DFT results

gas-phase DEA channel ZrCl2(NH2) + e⁻ → ZrCl2 + NH2⁻ by CCSD(T)//ωB97X-D3(BJ) (remark: not checked against measurements) → thermochemical reaction threshold ΔE(0 K) 3.88 eV
dissociative electron ionisation of an isolated HfOBr2 molecule into HfBr2⁺, atomic oxygen and 2 outgoing electrons by B2GP-PLYP-D3(BJ)//ωB97X-D3(BJ) (remark: not checked against measurements) → thermochemical reaction threshold ΔE(0 K) 14.75 eV
the gas-phase dissociative ionization e⁻ + Ru(Me-amd)(CO)2 → Ru(CO)2⁺ + Me-amd + 2 e⁻, Me-amd: N,N'-dimethylacetamidinato by r2SCAN-D4//ωB97X-D3(BJ) (remark: not checked against measurements) → thermochemical reaction threshold ΔE(0 K) 11.51 eV
the gas-phase dissociative ionization e⁻ + ZrCpH → ZrH + Cp⁺ + 2 e⁻ by CCSD(T)//ωB97X-D3(BJ) (remark: not checked against measurements; a ground state's spin is unsure) → thermochemical reaction threshold ΔE(0 K) 13.34 eV
dissociative electron ionisation of an isolated MnO(OH) molecule into Mn(OH)⁺, atomic oxygen and 2 outgoing electrons by CCSD(T)//ωB97X-D3(BJ) (remark: not checked against measurements) → thermochemical reaction threshold ΔE(0 K) 11.62 eV
gas-phase dissociative electron attachment e⁻ + InHEt → InEt + H⁻ by r2SCAN-D4//ωB97X-D3(BJ) (remark: not checked against measurements) → thermochemical reaction threshold ΔE(0 K) 0.90 eV
gas-phase ion-pair formation e⁻ + CF3CH=CHF → CF3CHCF⁺ (rearranged) + H⁻ + e⁻, parent molecule: (E)-1,3,3,3-tetrafluoropropene by r2SCAN-D4//ωB97X-D3(BJ) (remark: not checked against measurements) → thermochemical reaction threshold ΔE(0 K) 10.80 eV
the gas-phase ion-pair formation e⁻ + TiCl(OMe)3 → TiCl(OMe)2⁺ + OCH3⁻ + e⁻ by ωB97M-V//ωB97X-D3(BJ) (remark: not checked against measurements) → thermochemical reaction threshold ΔE(0 K) 9.86 eV
electron-impact fragmentation of SnCl2Br2 gas into the cation SnClBr2⁺ and the atomic anion Cl⁻ by B2GP-PLYP-D3(BJ)//ωB97X-D3(BJ) (remark: not checked against measurements) → thermochemical reaction threshold ΔE(0 K) 8.29 eV
the gas-phase dissociative ionization e⁻ + nBuNH2 → CH3CH2CH2CHNH2⁺ + H + 2 e⁻, parent molecule: butylamine by ωB97M-V//ωB97X-D3(BJ) → thermochemical reaction threshold ΔE(0 K) 9.30 eV
dissociative electron ionisation of an isolated AlCl2(OH2) molecule into AlCl2⁺, neutral H2O and 2 outgoing electrons by CCSD(T)//ωB97X-D3(BJ) (remark: not checked against measurements) → thermochemical reaction threshold ΔE(0 K) 8.64 eV
gas-phase dissociative ionization e⁻ + TeCl(NMe2) → Te(NMe2)⁺ + Cl + 2 e⁻ by r2SCAN-D4//ωB97X-D3(BJ) (remark: not checked against measurements) → thermochemical reaction threshold ΔE(0 K) 10.18 eV